Computed values

r²SCAN+rVV10 predicts that the reaction Zr* + F* + Ga(NMe2)3(g) → Zr(NMe2)* + GaF(NMe2)2(g) at the added Zr atom (originally bonded to 6 F) on β-ZrF$_4$(100) slab with one ZrF$_4$ unit added (1.54 nm² cell) (remark: not checked against measurements) has a ΔE$_{uptake}$ of the ligand of 0.01 eV.